First-principles data

Formula & Symmetry & System & Functional & Remark & Result \\
\hline
uncovered Ru(0001) compared with a SiOCH surrogate, methylated amorphous SiO2 carrying 2.8 Si-bound CH3 and 1.4 OH per nm² & - & initial uptake of dicarbonyl(cyclopentadienyl)(ethyl)ruthenium after the inhibitor aniline (100 Pa; a layer with a one-molecule gap in each cell wherever it stays), P_prec = 10 Pa & transition-state theory on r2SCAN+rVV10 (no better than guessing on published processes) & this method missed its lab check on sticking probabilities; first steps on ideal surfaces, not a film's selectivity; one patch of a glass that a learned potential made; the slab may have a lower form; this approach missed its lab check on selectivity; uptake on Ru(0001) may be too high; uptake on SiOCH is rough & log10[uptake rate on Ru(0001) / uptake rate on SiOCH] at 150 °C 15.0; log10[uptake rate on Ru(0001) / uptake rate on SiOCH] at 250 °C 12.3; log10[uptake rate on Ru(0001) / uptake rate on SiOCH] at 350 °C 10.4 \\
gaseous BH3(thf) & - & name: trihydrido(tetrahydrofuran)boron & PBE0-D3(BJ)//ωB97X-D3(BJ) & not checked against measurements & VIE 9.98 eV; ionization energy (adiabatic) 8.39 eV \\
Ti interstitial impurity inside a free-standing trigonal-prismatic (2H) MoS2 monolayer & - & - & HSE06 & the same atoms are lower as another defect; not checked against measurements & formation energy in the 0 charge state from hcp Ti 3.43 eV \\
SiH2(NEt2)2 adsorbed on Ru(0001), with a quarter layer of O in hcp hollows (2×2) & - & adsorbed without dissociation, 0.57/nm² & vdW-DF2 & partly dissociated, with a bond stretched by over 18%; at best metastable, as a reacted form is lower in r2SCAN+rVV10; a bond of the surface opens & shortest bond from adsorbate Si to surface Ru 2.38 Å \\
interstitial H near the interface of SiO2 on 4H-SiC(1-100) & - & 2.9 Å into the 4H-SiC from interface 1, bonded to 1 C + 1 Si at charge +1, bonded to 3 Si at charge -1 & HSE06 & one site in one model; its depth differs with its charge; this method missed its lab check & ε(+1/-1) − E_VBM, 4H-SiC 1.90 eV; +1/-1 ionization level below the CBM of 4H-SiC 1.24 eV; trap energy E_T − E_V for the +1/-1 transition, with respect to the a-SiO2 valence band 4.05 eV; (+1/-1) charge transition level below the CBM of amorphous SiO2 3.42 eV \\
alpha-tungsten & - & Hf(W) defect & PBEsol & this method missed its lab check & elastic dipole P, with P_ij = P δ_ij (positive for expansion of the host) 6.7 eV \\
monoclinic IGZO & P2/m, no. 10 & P(O) defect, row-type Ga/Zn arrangement, net charge +1, symmetry strictly C1 but almost Cs & PBEsol at r2SCAN's lattice & the structure may be metastable in r2SCAN & P–O bond length at the defect 1.710 Å \\
amorphous mixed oxide of indium, gallium and zinc in the atomic proportions 3:1:2 & - & O atom (bonded to 3 In and 1 Zn at 1.99 to 2.25 Å), quenched structure 5, no defects & r2SCAN & such values missed their lab check; a learned potential made the glass & ¹⁷O quadrupolar coupling constant C_Q 1.96 MHz; EFG asymmetry parameter η 0.19 \\
(-111)-oriented monoclinic HfO2 after surface hydroxylation (2.3 × 10¹⁴ terminal and 2.3 × 10¹⁴ bridging OH groups/cm²) & - & Hf atom (in C3H8HfN; bonded to N, and to 3 O of the surface) of the adsorbed product of the step O-H* + (O)2Hf(NEtMe)2* → (O)3Hf(NEtMe)* + HNEtMe (earlier: Hf(NEtMe)4 binds at O-H and loses NEtMe as HNEtMe, then the grafted group loses NEtMe as HNEtMe to another O-H), adsorbate coverage of 0.76 per nm² & HSE06 ΔSCF on r2SCAN+rVV10 geometries & its lab check passed, but had no case like this; its calibration, in a metal, may not carry over; the product may have lower forms; less sure for a transition metal in a compound & Hf 4f7/2 XPS peak position on a binding-energy scale zeroed at the adsorbate-free surface's vacuum level and calibrated with one measured line 20.87 eV \\
gas-phase dissociation GaMe3(CO)⁺ → GaMe3⁺ + CO & - & - & ωB97M-V//ωB97X-D3(BJ) & not checked against measurements & dissociation energy at 0 K 0.37 eV \\
F⁻ formation from gas-phase CFCl2⁻ by neutral loss of CCl2 & - & - & ωB97M-V//ωB97X-D3(BJ) & not checked against measurements & dissociation energy at 0 K 2.88 eV \\
a-SiO2 with CH3 bonded to surface Si at 4.1 groups/nm² & - & C atom (in a molecule with no bond to the surface; bonded to 2 C and Si) of intact adsorbed SiPh(OMe)3, adsorbate coverage of 0.69 per nm² & HSE06 ΔSCF on r2SCAN+rVV10 geometries & not checked against measurements; one small patch, and a learned potential made the glass & core-level C 1s binding-energy shift (relative to C bonded to 2 C and Si in gaseous SiPh(OMe)3) -0.91 eV \\
aqueous cleavage of the Sn-O bond of Sn(OH)3-OSn(OH)2CH3 (a cluster model of a tin-oxo resist) by OH⁻ & - & 3 extra explicit H2O, [etchant] = 1 M, hydrolysis pathway & ωB97M-V/SMD//B3LYP-D4 & this method missed its lab check; includes the metal's uptake of water; the metal may hold too few waters; forms with a further bridge, which can be much lower, were left out & free energy of the pre-reaction complex with respect to the isolated reactants at 25 °C -80.1 kJ/mol; ΔG(separated reactants → TS) at 25 °C for Sn–O rupture -52.7 kJ/mol; G(product complex) − G(separated reactants) at 25 °C -64.3 kJ/mol \\
cyclo[CH(O)CHCHCHCHCH] adsorbed on Ir(111) & - & - & rev-vdW-DF2 & this method missed its lab check & formation energy referenced to gas-phase H2O, CH4 and H2 5.02 eV \\
gas-phase dissociative ionization e⁻ + AlCl(NMe2) → Al(NMe2) + Cl⁺ + 2 e⁻ & - & - & r2SCAN-D4//ωB97X-D3(BJ) & not checked against measurements & minimum energy thermochemically required for the reaction at 0 K 16.66 eV \\
wurtzite-type Ga0.75Sc0.25N with lutetium substituted on 2.08% of the cation sites & - & cell relaxed to zero stress, single Ga35Sc12LuN48 SQS, all units switched together via the layered hexagonal phase & LDA & not checked against measurements & ferroelectric switching barrier 239.4 meV per formula unit; E_reversed − E_initial (dopants fixed in place) 3.8 meV per formula unit; switched charge density along c divided by two (P_s) 122.4 μC/cm2 \\
gas-phase dissociation HfMeCl3⁻ → HfMeCl2⁻ + Cl & - & - & ωB97M-V//ωB97X-D3(BJ) & not checked against measurements & dissociation energy at 0 K 5.18 eV \\
amorphous In-Ga-Zn oxide (In:Ga:Zn = 2:1:1) & - & In atom (with a share of the trapped electrons; neighbours O at 2.09, 2.17, 2.18, 2.21 and 2.42 Å; nearest metal Ga at 2.80 Å; 2.01 Å from the defect) at an O vacancy (charge 0; the missing O was bonded to 2 In, 1 Ga and 1 Zn; nearest metals Ga at 1.7 Å, In at 2.0 Å, In at 2.2 Å, Zn at 2.2 Å and Zn at 3.1 Å) & HSE06 ΔSCF on r2SCAN geometries & not checked against measurements; a learned potential made the glass; it may ionize in a larger cell & core-electron binding energy shift ΔCEBE of In 3d from the In mean in the defect-free film -0.70 eV \\
hydrogen-terminated 4H-SiC(0001) with one Si-H bond per top-layer Si atom & - & etch step (*C)3SiH + CH3(g) → (*C)3Si• + CH4(g) (CH3• taking H), A_cell = 0.98 nm² & transition-state theory on rev-vdW-DF2//r2SCAN+rVV10 & r2SCAN+rVV10 missed its lab check on barriers; on the hexagonally stacked one of this polytype's two terraces; semilocal DFT tends to lower or remove radicals' barriers & log10 of the reaction rate per free site in s⁻¹ from the gas phase at 1 Torr and 250 °C 4.9; log10 of the reaction rate per free site in s⁻¹ from the gas phase at 1 Torr and 600 °C 4.9 \\
gaseous Ti(CH2SiMe3)Cl3 & - & name: trichloro(trimethylsilylmethyl)titanium & r2SCAN-D4//ωB97X-D3(BJ) & not checked against measurements; the ion is at best metastable & ionization energy (adiabatic) 8.80 eV \\
cubic gallium antimonide & F-43m, no. 216 & 90° Shockley partials, Burgers vector 1/6⟨112⟩, line along ⟨110⟩, glide plane (111), core structure: glide set, with the single-period reconstruction, dipole array with cores 21 Å apart & dielectric-dependent r2SCAN hybrid on r2SCAN geometries & the same calculation in r2SCAN missed its lab check; the cell has little or no gap, so it may not be converged; an electronic state is unsure & core energy relative to the lowest-energy core structure in r2SCAN, average of the Ga and Sb cores 0.034 eV/Å \\
tetragonal (P42/nmc) Hf0.5Zr0.5O2:Sb with Sb at a cation-site fraction of 12.5% and compensating V_O at an O-site fraction of 3.12% & - & zero pressure, one Hf14Zr14Sb4O62 SQS & r2SCAN & not checked against measurements; the tetragonal cell is distorted, and is tetragonal only on average & min(a_pc, b_pc, c_pc) 5.091 Å; intermediate pseudo-cubic cell parameter 5.130 Å; largest of the three pseudocubic cell lengths 5.257 Å \\
Ti(NH3)Br3* → Ti(NH2)Br3* + H* on N/Ti-terminated TiN(100) & - & - & r2SCAN+rVV10//rev-vdW-DF2 & this method puts whole depositions too far uphill & reaction energy for separately adsorbed reactants and products -0.71 eV \\
β-Sr2GeN2 & - & structure optimized with r2SCAN, axes chosen so that c > b > a & HSE06 & its Fermi surface is small, so slight doping could change this greatly; this method found a gap on its coarse mesh, which may be false & average carrier speed at the Fermi level 2.86 ×10⁵ m/s \\
an antiparallel bilayer of SnSe2 in AbC AcB stacking & - & at +4% biaxial strain, sites lettered from the bottom, anions in capitals & rev-vdW-DF2 & not checked against measurements & dipole potential step (upper vacuum relative to lower vacuum) 44.2 mV; rigid-layer shear mode frequency 21.7 cm^-1; wavenumber of the rigid-layer breathing mode 30.4 cm^-1; ΔV (electrostatic potential averaged over atomic sites, top layer − bottom layer) 49.0 mV \\
layered hexagonal (held flat) GaN with Ca on 25% of the cation sites and Si on 25% of the cation sites & - & stress-free, one quasi-random Ga24Ca12Si12N48 cell & LDA & not checked against measurements & lattice parameter a 3.402 Å; unit-cell dimension along the c axis 4.593 Å \\
wurtzite GaN with Ca on 8.33% of the cation sites and Ge on 8.33% of the cation sites & - & stress-free, one quasi-random Ga40Ca4Ge4N48 cell & PBEsol & not checked against measurements & ε_⊥(0) relative to c at fixed strain 10.71; ε_33^S (static) 11.82 \\
Al(CH3CH(CH2)CH3)I adsorbed on Al-terminated γ-TiAl(110) & - & - & RPBE//rev-vdW-DF2 & the same calculation in rev-vdW-DF2 missed its lab check; some starts fell apart, so it may be short-lived & ΔE_f [Al(s), CH4(g), HI(g), H2(g) reference] 1.46 eV \\
interstitial H in amorphous In2O3 & - & mean over samples & HSE06 (relaxed in HSE06) & a learned potential made the glass; the activation energy is too high, to judge by measurements & percolation threshold energy for long-range hopping above the most stable site, charge state +1 1.33 eV \\
PHBr⁺ + Br + 2e⁻ channel in electron ionization of gaseous PHBr2 & - & - & r2SCAN-D4//ωB97X-D3(BJ) & not checked against measurements & minimum energy thermochemically required for the reaction at 0 K 11.76 eV \\
cleavage of the Si-O bond in the hydrogen silsesquioxane model cluster SiH3-OSiH3 by aqueous OH⁻ & - & explicit solvation by 3 further H2O, 1 mol dm⁻³ etchant, by an associative mechanism & r2SCAN-D4/SMD//B3LYP-D4 & this method missed its lab check; rough, as its top isn't a saddle & effective activation Gibbs energy at 25 °C (maximum rise above the lowest preceding minimum, reactants included) 35.9 kJ/mol; common logarithm of the transition-state theory (TST) rate per bond per second in 1 molar etchant at 25 °C 6.5 \\
organosilicate glass (SiCOH) with 25% of its bridges as Si-CH2-Si (Si32C16O48H32 model) & - & one HCl molecule, diffusion bottleneck of a single cell, in an Si10C3O7 ring, centered 1.3 Å from the closest atom of the guest-free glass, closest contact d(H–O) = 1.71 Å & r2SCAN on r2SCAN+rVV10 geometries & not checked against measurements; the glass is a bond-switching model; the top is approximate, as no saddle converged & gas permeation barrier, taken as the maximum insertion energy along the easiest path through the glass with respect to the free gas 1.34 eV; activation energy for diffusion, from the most stable site to the top of the easiest path through the glass 1.61 eV \\